DFT results

Crystal & Case & Theory & Remark & Result \\
\hline
bare Cu(111) surface & tricarbonyl(1,3-cyclohexadiene)ruthenium adsorbed on a full inhibitor layer of aniline (bound by aniline → C6H6N* + ½ H2; 5.4 per nm²), less one molecule per cell,, 1.48 nm² cell, gas at 10 Pa & transition-state theory on r2SCAN+rVV10 & not checked against measurements; with estimated vibrations & log10 of the equilibrium fractional coverage by the intact molecule at 250 °C, ignoring reactions -10.1 \\
amorphous SiO₂ with 4.1 OH per 100 Å² of surface & dicarbonyl(methylcyclopentadienyl)(nitrosyl)molybdenum adsorbed on a full inhibitor layer of (dimethylamino)trimethylsilane (bound by SiMe3(NMe2) + H* → SiC3H9* + C2H7N; 2.8 per nm²), 1.45 nm² cell & optB88-vdW//r2SCAN+rVV10 & not checked against measurements; one patch of a glass that a learned potential made; the slab has a lower form & energy of molecular adsorption, with negative values meaning bound -0.77 eV \\
bare TiN(100) & reaction Ru(tmm)(CO)3 → Ru(tmm)(CO)2* + CO* (Ru(tmm)(CO)3 = tricarbonyl(trimethylenemethane)ruthenium) at a full inhibitor layer of benzaldehyde (bound by benzaldehyde → benzaldehyde*; 2.2 per nm²), less one molecule per cell,, 1.78 nm² cell, gas at 10 Pa & transition-state theory on rev-vdW-DF2//r2SCAN+rVV10 & not checked against measurements; a higher saddle may lie on the way; from a constrained structure, not a true saddle; the product can fall back, so it assumes a further step that takes 1 s; with estimated vibrations & log10 of the net turnover frequency in s⁻¹ at 150 °C, neglecting competing reactions -8.9; log10 of the net turnover frequency in s⁻¹ at 250 °C, neglecting competing reactions -9.8; log10 of the net turnover frequency in s⁻¹ at 350 °C, neglecting competing reactions -10.4 \\
bare Ru(0001) surface & tricarbonyl(trimethylenemethane)ruthenium adsorbed on a full inhibitor layer of 1-octanethiol (bound by OctSH → C8H17S* + ½ H2; 5.7 per nm²), less one molecule per cell,, 1.57 nm² cell & r2SCAN+rVV10 & not checked against measurements; the reference layer relaxed to a lower form & energy of molecular adsorption, with negative values meaning bound -0.38 eV \\
amorphous HfO₂ with 6.7 OH per 100 Å² of surface & reaction OH* + OctSH → C8H17S* + H2O (OctSH = 1-octanethiol), 2.39 nm² cell & r2SCAN+rVV10 & this method missed its lab check on barriers; a lower path may exist; one patch of a glass that a learned potential made & ETS − EIS, with the adsorbed state as initial state (IS) 0.55 eV; TS energy relative to separated reactants -0.98 eV \\
bare W(110) surface & tetrakis(dimethylamido)hafnium adsorbed on a full inhibitor layer of (dimethylamino)dimethyl(octyl)silane (bound by SiMe2(nOct)(NMe2) → SiC11H26N* + CH3*; 1.3 per nm²), less one molecule per cell,, 1.48 nm² cell & transition-state theory on rev-vdW-DF2//r2SCAN+rVV10 & not checked against measurements; with estimated vibrations & molecular desorption activation energy from the local Arrhenius slope at 250 °C 0.89 eV; log10[k_des,mol (s⁻¹)] at 150 °C 8.5; log10[k_des,mol (s⁻¹)] at 250 °C 10.5; log10[k_des,mol (s⁻¹)] at 350 °C 11.9 \\
bare Mo(110) surface & MoO2Cl2 adsorbed on a full inhibitor layer of butanethiol (bound by BuSH → C4H9S* + ½ H2; 5.9 per nm²), less one molecule per cell,, 1.54 nm² cell & optB88-vdW//r2SCAN+rVV10 & not checked against measurements; it binds more strongly between the inhibitors; the adsorbed precursor is ionized, so this holds only at about one per cell & energy of molecular adsorption, with negative values meaning bound -0.92 eV \\